Simulation summary

Formula & Space group & Case & Functional & Remark & Result \\
\hline
methyl-functionalized amorphous SiO$_{2}$ (model of SiOCH) with 2.8 Si-CH$_{3}$/nm² and 1.4 OH/nm² & - & reaction O-H* + Ru(EtCp)(dmpd) → O-Ru(EtCp)* + Hdmpd (Ru(EtCp)(dmpd) = (2,4-dimethylpentadienyl)(ethylcyclopentadienyl)ruthenium) at a full inhibitor layer of bis(dimethylamino)dimethylsilane (bound by SiMe2(NMe2)2 + H* → SiC4H12N* + C2H7N; 0.7 per nm²), 1.45 nm² cell & ωB97M-V//r2SCAN+rVV10 & not checked against measurements; one patch of a glass that a learned potential made; the slab may have a lower form; the top may be a constrained point on the way into the layer & TS energy relative to separated reactants 1.12 eV; change in transition-state energy on inhibition, inhibited minus uninhibited, most favourable site on each surface 0.69 eV \\
gaseous Si(CH2tBu)Cl3 & - & name: trichloro(neopentyl)silane & r2SCAN-D4//ωB97X-D3(BJ) & this method's mean absolute error is over its lab check's limit & electron affinity (adiabatic) 0.48 eV \\
C (carbon) & Fd$\bar{3}$m & substitutional chlorine dopant (Cl$_{C}$), charge +2, spin 1/2, about C3v symmetry, nucleus: C with 4 C at 1.52 to 1.55 Å, 2.28 Å from the atom with the most spin, mean of 3 alike & r2SCAN on HSE06 geometries & - & ∫(ρ↑ − ρ↓) dV over the atom's Voronoi cell 0.026 electrons \\
polar orthorhombic zirconia & - & silicon atom occupying an oxygen lattice site (Si$_{O}$), on the 4a site with 3 Zr + 1 O neighbours at a mean 2.23 Å & G₀W₀@r2SCAN + r2SCAN relaxation energies & the host's gap may be too narrow; not converged with the cell's size; not checked against measurements & charge-state transition level (4+/2+) referenced to the VBM 3.46 eV; charge-state transition level (0/2−) referenced to the VBM 4.55 eV \\
amorphous oxide with a metal composition of In:Ga:Zn = 2:1:1 & - & O atom (neighbours Ga at 1.83 Å (which has 3 O), Zn at 1.93 Å (4 O), Zn at 1.99 Å (5 O); 2.6 Å from the defect) at an O vacancy holding one H (charge -1; as H on metal; the missing O was bonded to 2 In and 1 Ga; nearest metals In at 1.9 Å, Ga at 2.1 Å, In at 2.3 Å, Zn at 2.7 Å and Zn at 3.2 Å) & LAK ΔSCF on r2SCAN geometries & not checked against measurements; a learned potential made the glass; it may ionize in a larger cell; metals trap two of the electrons, and in HSE06 such forms are almost never as stable as charge +1; without the cell's charged background, about 0.2 eV higher per unit of positive charge & E$_{B}$(O 1s) − ⟨E$_{B}$(O 1s, defect-free film)⟩ -0.25 eV \\
Cr + Xe system (two neutral atoms in free space) & - & lowest electronic state found, relative to the separate atoms & scalar-relativistic PBE0 & not checked against measurements & V(r = 1.3 Å) 54.52 eV; V(r = 1.4 Å) 37.20 eV; V(r = 1.5 Å) 25.65 eV; V(r = 1.6 Å) 17.83 eV; V(r = 1.8 Å) 8.798 eV; V(r = 2 Å) 4.321 eV \\
h-BN-like GaN with 25% Sc substitution on the cation sublattice, layers constrained to be planar & - & stress-free, one quasi-random Ga36Sc12N48 cell & r2SCAN+rVV10 & - & mean Bader charge on Ga atoms 1.68 e; mean Bader charge on Sc atoms 1.90 e; mean Bader charge on N atoms -1.74 e \\
Si3Ge (P-4m2) with C on 6.25% of the Ge sites (7.5×10²⁰ cm⁻³) & - & ordered alloy, periodic array of neutral dopants, at the undoped r2SCAN lattice, no spin-orbit coupling & HSE06 on r2SCAN geometries & not checked against measurements & free-carrier-to-dopant ratio n$_{free}$/N$_{dop}$ (carriers in host bands) 0.00; calculated undoped host band gap 0.907 eV; energy separation of filled and empty bands in the doped crystal at the calculated k-points 0.940 eV \\
gas-phase ion-pair formation e⁻ + Co(allyl) → Co⁺ + allyl⁻ + e⁻ & - & - & ωB97M-V//ωB97X-D3(BJ) & not checked against measurements; unsure, as CCSD(T) disagrees & 0 K thermochemical limit for the reaction 8.73 eV \\
the gas-phase dissociative ionization e⁻ + Ni(CO) → Ni⁺ + CO + 2 e⁻ & - & - & r2SCAN-D4//ωB97X-D3(BJ) & not checked against measurements & 0 K thermochemical limit for the reaction 10.31 eV \\
gaseous Zr(tBu)Cl2 & - & name: (tert-butyl)dichlorozirconium & ωB97M-V//ωB97X-D3(BJ) & not checked against measurements; a ground state's spin is unsure; spin-contaminated & adiabatic EA (anion rearranges during geometry optimization) 0.88 eV \\
bare Mo(110) & - & ordered monolayer of the thiol C6H6S (R-SH → RS* + ½ H2, R = phenyl) & BEEF-vdW on rev-vdW-DF2 geometries & not checked against measurements; a small difference, which magnifies errors & ΔE per added molecule (3.58 → 4.09 molecules/nm², ΔE < 0 favorable) -2.8 eV; ΔE per added molecule (4.09 → 4.77 molecules/nm², ΔE < 0 favorable) -2.1 eV \\
Y in place of Hf at the 180° domain wall on (010) in polar orthorhombic (Pca21) HfO2 & - & with the tetragonal pattern reversed and the polar layers in register, which is locally Pbca, at +1% biaxial strain across the polar axis, charge -1, defect at (0, 0, 0) of the non-polar parent's cell, one defect per 53 Å² of wall, wall moving with oxygen crossing the cation plane & r2SCAN on r2SCAN+rVV10 geometries & not checked against measurements & domain-wall motion barrier without the defect, for the same wall area 0.898 eV \\
one In atom on a free-standing h-BN sheet, one layer thick, with a 21.8° grain boundary built from 5-7 dislocation cores with N-N bonds & - & - & rev-vdW-DF2 on r2SCAN+rVV10 geometries & not checked against measurements; from below, a trap on the path costs more to leave & through-sheet diffusion barrier from above, starting at the landing site 4.42 eV; energy barrier for penetration through the sheet from below, measured from the landing site 4.22 eV \\
Si4O5N2 on Si(001) & - & Si dangling bond (backed by three Si, a centre of the Pb family) with added OH near the interface, 0.9 Å into the Si from interface 1 & HISS & one site in one model; the site was built around H, so may be tight; a lower structure may be missing; not checked against measurements & dissociation energy into the defect plus a free OH radical (positive if bound), charge 0 conserved 3.84 eV; binding energy (positive if bound) relative to a free OH radical (Fermi level at the VBM of Si) 3.84 eV; binding energy (positive if bound) relative to a free OH radical (Fermi level at mid-gap of Si) 3.84 eV; binding energy (positive if bound) relative to a free OH radical (Fermi level at the CBM of Si) 3.84 eV \\
a-Si$_{3}$N$_{4}$ with 4.3 NH$_{2}$/nm² and 4.3 NH/nm² & - & reaction [C5HF6O2]* + HfCl4 → Cl* + [C5HF6O2]HfCl3 at a full inhibitor layer of hexafluoroacetylacetone (enol) (bound by Hhfac + NH2* → C5HO2F6* + NH3; 1.7 per nm²), 1.16 nm² cell, gas at 10 Pa & transition-state theory on rev-vdW-DF2//r2SCAN+rVV10 & not checked against measurements; its edge-sharing tetrahedra may be unusually reactive; one patch of a glass that a learned potential made; the slab has a lower form; with estimated vibrations & log10 of the net rate per site in s⁻¹ at 150 °C, ignoring competing reactions -13.7; log10 of the net rate per site in s⁻¹ at 250 °C, ignoring competing reactions -11.3; log10 of the net rate per site in s⁻¹ at 350 °C, ignoring competing reactions -9.6 \\
the reaction Al(CH3CH(CH2)CH3)3(g) + Co(acac)2(g) → CoAl(s) + 3 CH3C(CH2)CH3(g) + 2 CH3CCH(g) + 4 CO(g) + 9/2 H2(g) & - & acac: acetylacetonate & ωB97M-V with measured sublimation enthalpies and rev-vdW-DF2's formation energy of the solid & this method missed its lab check & enthalpy of reaction at 298 K 8.26 eV \\
SiH$_{2}$Cl$_{2}$ adsorption on clean P4_2/mnm TiO$_{2}$(110) & - & coverage 0.87 per nm², reacted: split into SiHCl2 (on O and Ti) and H (on O), 1 Si-H bond opened & RPBE-D3//r2SCAN+rVV10 & not checked against measurements; electrons probably enter the slab's conduction band, so it's sensitive to the cell and method; depends on the slab's thickness; other products may be lower & ΔE$_{ads}$, reactive, from the gas phase (exothermic < 0) -1.28 eV \\
bare Co(0001) & - & bis(cyclopentadienyl)dihydridomolybdenum adsorbed, 0.84 nm² cell & r2SCAN+rVV10 & crowded by its periodic images; the adsorbed molecule has a nearly broken bond & closest Mo···Co contact, Mo of the molecule to Co of the surface 2.54 Å; closest C···Co contact, C of the molecule to Co of the surface 2.06 Å; maximum relative elongation of the molecule's Mo–C bonds on adsorption 74 %; net QTAIM (Bader) charge of the adsorbed species -0.72 e \\
trivalent silicon defect bonded to three Si atoms near the interface of HfO$_{2}$/SiO$_{2}$ on Si(001) & - & 0.6 Å into the Si from interface 4, the lower (001) face of Si against SiO2, total charge 0, reaction: Si• + H2O → Si-OH + H & r2SCAN+rVV10 & one path at one site in one model; the released atom ends up bonded, not free; not checked against measurements & ΔE‡ (forward) 1.13 eV; backward barrier 0.87 eV; E$_{FS}$ − E$_{IS}$ 0.26 eV \\
gas-phase dissociative ionization e⁻ + CMe2 → CMe⁺ + CH3 + 2 e⁻ & - & - & CCSD(T)//ωB97X-D3(BJ) & not checked against measurements; a ground state's spin is unsure & 0 K thermochemical limit for the reaction 11.93 eV \\
the gas-phase dissociative ionization e⁻ + Mo(PhEt) → Mo + PhEt⁺ + 2 e⁻ & - & PhEt: ethylbenzene & r2SCAN-D4//ωB97X-D3(BJ) & not checked against measurements & 0 K thermochemical limit for the reaction 9.17 eV \\
ZnEt2 adsorbed on amorphous Al2O3 with 7.2 F per nm² & - & coverage 0.45 per nm², intact & r2SCAN+rVV10 & one small patch, and a learned potential made the glass; the surface is metastable, as it has a lower form; at best metastable, as a reacted form is lower in r2SCAN+rVV10; a bond of the surface opens & closest bonding distance of adsorbate C to surface Al 2.11 Å; maximum adsorption-induced Zn–C bond length change 0.184 Å \\
gas-phase dipolar dissociation e⁻ + PtCl(CO) → PtCl⁻ + CO⁺ + e⁻ & - & - & PBE0-D3(BJ)//ωB97X-D3(BJ) & not checked against measurements & 0 K thermochemical limit for the reaction 14.65 eV \\